Calculated properties

MoTe2 (2H polytype, P63/mmc) containing 5.4×10²⁰ C atoms per cm³ on 2.08% of its Te lattice sites (bulk layered crystal, periodic array of neutral dopants, at the undoped r2SCAN+rVV10 lattice, no spin-orbit coupling) was studied in TASK on r2SCAN+rVV10 geometries (remark: not checked against measurements; other states lie between the host-like edges), where its energy separation of filled and empty bands in the doped crystal at the calculated k-points equals 0.811 eV. 4H-SiC (P63mc) with Zn on 2.78% of the Si sites (1.3×10²¹ cm⁻³) (periodic array of neutral dopants, site beside 4 C (hexagonal), at the undoped r2SCAN lattice, site symmetry 3m, no spin-orbit coupling) was studied in HSE06 on r2SCAN geometries (remark: not checked against measurements; another form is close in energy, and other methods may prefer it), where its energy separation of filled and empty bands in the doped crystal at the calculated k-points equals 0.098 eV. MgZnO2 (Pmc21) with 12.5% of the Zn sites occupied by Hf (2.6×10²¹ cm⁻³) (ordered alloy, periodic array of neutral dopants, at the undoped r2SCAN lattice, no spin-orbit coupling) was studied in LAK on r2SCAN geometries (remark: not checked against measurements; the host is distorted throughout the cell), where its energy separation of filled and empty bands in the doped crystal at the calculated k-points equals 1.517 eV.